Computed values

Compound & Symmetry & System & Theory & Closest I-Ti contact [Å] & Closest I-C contact [Å] & Distance from I to the nearest ideal C lattice site (vacant) [Å] & Separation between the iodine atom and the closest vacant titanium lattice site [Å] & Site-to-site distance d for the I jump [Å] \\
\hline
cubic titanium(IV) carbide & Fm-3m & interstitial I diffusion, I on a C site with the C atom pushed out at rest, highest saddle for 3D diffusion, I coordinated by 4 Ti and 4 C, host Ti and C displaced from lattice sites & r2SCAN & 2.26 & 2.55 & 1.36 & 1.5 & 2.86 \\